Within GGA-PBEsol, the band of the antisymmetric Si-H stretch of SiH3 bonded to Si (4 modes per cell) at the reacting site after the step Si2H6(g) → SiH3* + SiH3* (at an adatom and the nearest rest atom (bare Si and bare Si)) on clean Si(111)-2×2 with adatoms (1.5 nm² cell) (remark: not checked against measurements; the product may have lower forms; rough, from few k-points) is found to have an in-plane IR intensity per cell (x + y) of 390 km/mol. Within r2SCAN+rVV10, the band of the bend of OH bonded to Si (the highest in wavenumber of 4 such; one mode per cell) at the reacting site before the step O-H* + SiMe2(NMe2)2 → O-SiMe(NMe2)2* + CH4 on amorphous SiO2 with 4.1 OH/nm² (1.5 nm² cell) (remark: not checked against measurements; one small patch, and a learned potential made the glass) is found to have an IR intensity per cell with the field normal to the surface of 29 km/mol.